Crystal & Case & Method & Remark & TS Hirshfeld charge (reacting Si atom) [e] & TS Hirshfeld charge (reacting C atom) [e] & TS Hirshfeld charge (reacting F atom) [e] \\
\hline
amorphous Si$_3$N$_4$ surface bearing 4.3 fluorine atoms and 4.3 NH groups per square nanometer & etch step (*N)2SiF2 + CHF3(g) → (*N)SiF3 + *N(CHF2) (CHF3 breaking the Si-N back bond; once the site has reacted with 1 HF), at the Si that starts bonded to F at 1.58, F at 1.58, N at 1.72 and N at 1.74 Å, whose 1.72 Å bond breaks, 1.16 nm² cell & r2SCAN+rVV10 & one patch of a glass that a learned potential made; one site of one small amorphous model; the surface is metastable, as it has a lower form & 0.51 & 0.33 & -0.24 \\